The Co_i-Ga_Si associate in c-Si (charge 0, spin 1, about C3v symmetry, nucleus: Si with 3 Si at 2.35 to 2.36 Å, 1 Ga at 2.45 Å and 1 Co at 2.72 Å, 2.72 Å from the atom with the most spin, mean of 3 alike) was studied in PBEsol on HSE06 geometries, where its ∫(ρ↑ − ρ↓) dV over the atom's Voronoi cell equals 0.038 electrons. Within r²SCAN, H diffusion along the coincidence interface of W(001) with TiN(001) (8:9 lattice match, 45° rotation, strains of -0.2% and -0.2% in TiN) (remark: this method missed its lab check; an idealized interface) is found to have a segregation energy from the energetically most favorable site in bulk tungsten (negative if exothermic) of -1.22 eV.